Calculated properties

Within PBEsol, Pt₂Zn₅Au [I4/mmm] is found to have a density of states within about 0.4 eV of the Fermi level of 0.273 states/eV per atom, a shear modulus (Hill average) of 39.72 GPa, a Young's modulus (Hill average) of 109.3 GPa, a highest zone-centre vibration of the computed cell of 195.0 cm⁻¹, an energy of mixing from PtAu3 and PtZn3 in the P4/mmm structure of -140.6 meV/atom and a Poisson's ratio (Hill average) of 0.376.

Within r2SCAN, Ni₈LiCu₃ [P-3m1] is found to have a density of states within about 0.4 eV of the Fermi level of 0.914 states/eV per atom, a spin polarisation near the Fermi level of -65.38 %, a highest zone-centre vibration of the computed cell of 463.1 cm⁻¹, a largest spin moment on one atom of 0.681 μB and an energy of mixing from Ni2Cu and Ni2Li in the P-3m1 structure of -17.53 meV/atom.